Compound, Symmetry, System, expt., Functional, Remark, Result
Ti3NiS6, R-3, "+1.6% biaxial strain in the (0001) plane, other dimensions held", "unstrained Ni0.3333TiS2 (alloy): band gap 0 eV (a metal, no gap)", AM05, -, calculated E_gap 0.0 eV
SnAu₂SbBi₂, Cm, external pressure of 1 GPa, -, PET-OMAD-S (machine-learned potential), doubtful, atomic volume 27 Å3/atom
InAsS₃Se, P1, -, -, PET-OMat-S (machine-learned potential), -, formation energy per atom -0.2 eV per atom
ordered Ga₂S₀.₅Te₂.₅, C2/m, -, -, DFT (PBEsol), -, atomic volume 25 Å3/atom